Simulation summary

Zr2As [I4/mmm], -2% uniaxial strain along [001]
functional: r2SCAN
average DOS within approximately ±0.2 eV of the Fermi level: 0.576 states/eV per atom
strain energy per atom: 5.010 meV atom⁻¹
stress along the uniaxial loading direction (positive for tension): -4.337 GPa

Ag3AsSe4 [P-43m]
functional: r2SCAN
remark: without LO-TO splitting
maximum zone-center phonon frequency (no LO-TO splitting): 233 cm-1

TiNb2MoN4 [P3m1]
functional: r2SCAN
ΔH$_{f}$: -1.1 eV atom⁻¹

AgGaCl3Br [P1]
functional: HISS
average electron effective mass: 0.49 m₀